DFT results

RPBE predicts that Heusler CuAuZn2 (remark: doubtful: the cell and its end members may not have kept one structure) has an energy of mixing from CuZn and AuZn in the Pm-3m structure of 1.583 meV/atom.